Calculations on Rb2LiRhBr6 [P-3m1] with hybrid DFT (HSE06) yield a calculated minimum direct band gap of 3.104 eV.
With PET-OMAD-S (machine-learned potential), we obtain for YZrAs [P4/nmm] an elastic stiffness coefficient c44 of 58.10 GPa, a ν (Hill average) of 0.257, a polycrystalline longitudinal sound velocity of 4.984 km s⁻¹, a transverse acoustic velocity vT in polycrystalline form of 2.852 km s⁻¹ and a Debye temperature (elastic) of 338.9 K.
With DFT (r2SCAN), we obtain for a Ga atom occupying a Zn lattice site (GaZn) (site 2 of 2) in BeZn3O4 [Pmn2_1] (1-in-12 replacement) an energy of substitution of 0.58 eV.
Calculations on InAlP2 [P-4m2] with DFT (r2SCAN) yield a lattice parameter a of 4.013 Å and a length of lattice vector c of 5.688 Å.
Calculations on a S atom occupying a Cl lattice site (SCl) (site 2 of 2) in RbCl [R3m] (doped with 7.14% sulfur) with DFT (r2SCAN) (remark: doubtful: differences from other cells or methods may come from unequal k-meshes, smearings or other settings) yield a highest spin moment of any atom of 0.864 μ_B.
With SevenNet-l3i5 (machine-learned potential), we obtain for LuPdPb [P-62m] an average volume per atom of 22.3 A^3/atom.
Calculations on Mo3Rh5 [Amm2] with DFT (r2SCAN) yield a N(E) within ~0.4 eV of EF of 0.758 states/eV per atom.
With r2SCAN+D3(BJ)-ATM+SOC, we obtain for Sc3Se(001) [Cmcm] (12.7 Å thick film) a calculated Eg of 0.00 eV.
Calculations on a Ga atom occupying a Si lattice site (GaSi) (site 1 of 2) in Ba2NiSi3 [P-62m] (1-in-18 replacement) with DFT (r2SCAN) yield a N(E) within ~0.4 eV of EF of 0.358 states/eV per atom.
With rVV10, we obtain for a Ga atom occupying an Al lattice site (GaAl) in PdNi4AlP [P4/mmm] (1-in-4 replacement) (remark: doubtful: it includes the strain energy of another functional's geometry) an energy of substitution of 0.73 eV.
Calculations on a neutral Hf vacancy (next to 2 Al and 8 Ge) in Hf4AlGe7 [C2] (48-atom cell, from the pure elements) with hybrid DFT (HSE06) (remark: doubtful: it includes the strain energy of another functional's geometry) yield an E_f of 2.86 eV.
Calculations on BaCaF2(10-10) [R-3m] (7.5 Å thick film) with SOGGA yield a work function of 2.44 eV.
Calculations on the (10-11) surface of Ir2Cu3 [R-3m] (6.9 Å film) with hybrid DFT (HSE06) yield a calculated Eg of 0.00 eV.
Calculations on Ga2SSe2(010) [Cm] (7.5 Å thick film) with DFT (PBEsol) yield an E_surf of 0.40 J/m^2.
With PET-OMat-S (machine-learned potential), we obtain for Pu4Bi3Sb [Pm-3m] a polycrystalline shear modulus in the Voigt-Reuss-Hill approximation of 27.24 GPa, a Young's modulus (Voigt–Reuss–Hill average) of 68.85 GPa, a Γ-point frequency of the computational cell's topmost phonon branch of 117.9 cm⁻¹, an energy of mixing ΔE_mix (reference states: PuBi and PuSb, both in space group Fm-3m) of 5.594 meV per atom, a ν (Hill average) of 0.264 and a polycrystalline longitudinal sound velocity of 2.777 km s⁻¹.
With MS2, we obtain for GaBAl3N5 [Cm] (remark: doubtful) a hole effective mass (harmonic mean over directions) of 0.806 m0.